Computed values

optB88-vdW run on monoclinic HfTe8TiZr2 [P2/m] finished: volume = 30.0 Å^3/atom
DFT-PBE run on orthorhombic Ge2TaTi [Amm2] finished: volume = 16.7 Å^3/atom
PBE+D3(BJ) run on trigonal BrNNb [P3m1] finished: volume = 17.1 Å^3/atom
DFT-PBEsol run on monoclinic AlIn3N4 [Pm] finished: volume = 14.1 Å^3/atom